Compound, Symmetry, System, Functional, Calculated band gap [eV]
LaAgTa2O7, #119, under uniaxial strain of -2% in the [110] direction, HSEsol, 2.7